{"compound": "Tl₃BiF₆", "space_group": "C2/m", "method": "DFT (r2SCAN)", "effective mass of electrons [m_e]": 0.80}
{"compound": "Rb₅AgAs₂", "space_group": "P6₃/mmc", "method": "r2SCAN+rVV10", "shortest Ag–As bond length [Å]": 2.51, "shortest Rb–As bond length [Å]": 3.43, "shortest Rb–Ag bond length [Å]": 3.44}
{"compound": "TlPmMo₂O₈", "space_group": "P4/nnc", "method": "hybrid DFT (HSE06)", "remark": "4f levels left out", "computed bandgap [eV]": 4.58}
{"compound": "Bi₂ScGaO₆", "space_group": "P2₁/c", "method": "DFT (r2SCAN)", "number of electrons in occupied 6s states per Bi atom": 1.8, "occupied Bi 6s band center relative to the valence band maximum [eV]": -8.36, "number of electrons in occupied 6p states per Bi atom": 1.3, "occupied Bi 6p band center relative to the valence band maximum [eV]": -3.90, "number of electrons in occupied 3d states per Sc atom": 1.2, "occupied Sc 3d band center relative to the valence band maximum [eV]": -3.30}